Simulation summary

Calculations on CuSn2Sb3 (space group #8) (-1% biaxial strain in the (001) plane) with DFT-r2SCAN yield an atomic volume of 31.2 Å³ per atom.

Calculations on Rb3NiO2 (space group #136) (spins alternating (001) planes) with PBEsol+U yield a maximum atom-resolved spin moment of 0.997 μ_B.